Be5Co in F-43m; HSE06; ΔE_f: -0.07 eV/atom